Simulation summary

GeSiCSn in Pmn2₁ by DFT-PBEsol => longest Si–X distance (X = first-shell neighbor) 1.877 Å
ordered Si₀.₅Ge₂.₅N₄ in Pm, -0.8% biaxial strain in the (001) plane by DFT (r2SCAN) => longest Si–X distance (X = first-shell neighbor) 1.770 Å, lattice strain Δd/d0 of the (001) planes 0.595 %